DFT results

regular Ge-Ge bond near the GeO2/Ge(001) interface with an F atom added, 1.1 Å into the Ge from interface 1; HISS (remark: one site in one model; a metastable level in HSE06; the same calculation in HSE06 missed its lab check); (+1/0) charge transition level above the Ge VBM 0.73 eV; (0/-1) charge transition level above the Ge VBM 0.32 eV